First-principles data

[Cu(OH)2]⁻ dissolved in water (linear, singlet) was studied in ωB97M-V/SMD//B3LYP-D4 with no outer waters, where its Wiberg bond order from Cu to hydroxide equals 0.29.